Q: What does r²SCAN give for the manganese nickel germanide MnNi₂Ge₃ [Pnma]?
A: The net magnetic moment μ is 0.00 μB/atom.

Q: What does r²SCAN give for a (110)-oriented NbMoGeSi₃ surface [P4mm]?
A: The work function φ is 4.12 eV.

Q: What does strained cells' stresses (r2SCAN+rVV10) give for monoclinic arsenic(III) telluride (temperature: 300, carriers: holes, doping: 19)?
A: The P-wave modulus (AMSET input) is 51 GPa.

Task: estimate the HSE result for Tl2CaTe2 [R-3m].
Answer: theoretical smallest valence-to-conduction band separation at the same k-point 1.66 eV and bandgap calculated with spin–orbit coupling (SOC) 0.85 eV

Q: What does r2SCAN+rVV10 give for In₂IF₂ [I4/mmm]?
A: The D_calc is 6.13 g/cm3, the cohesive energy per atom is 3.26 eV per atom and the total DOS at the Fermi energy is 0.413 per eV per atom.

Q: What does r2SCAN+rVV10 give for the copper magnesium platinum oxide CuMgPtO₄ [P2/m]?
A: The net magnetic moment μ is 0.00 μB/atom.

Q: What does Boltzmann equation in PET-OMat, on a structure that the potential relaxed and DFT didn't give for the potassium manganese iron oxide KMn₂FeO₆ [C2/m] (temperature: 300) (remark: without scattering by spins)?
A: The bb component of the lattice thermal conductivity tensor at room temperature (BTE with MLIP force constants) is 27.36 W m-1 K-1 and the c-axis phonon thermal conductivity κph at room temperature (Boltzmann transport equation, MLFF) is 3.36 W m-1 K-1.

Task: estimate the Meep, on r2SCAN result for the rhenium manganese silicide Re₂Mn₃Si [P6₃/mmc].
Answer: photomask dense-line image contrast 93.0 % and mask's best-focus shift between two pitches 9.3 nm